First-principles data

Cu2Cd3(PO4)4 in P1, no. 1
functional: strained cells' levels (r2SCAN, without spin-orbit coupling)
electron DP constant: 1.1 eV

GdCo4B4 in P42/nmc, no. 137
functional: r2SCAN
volume: 10 Å³ per atom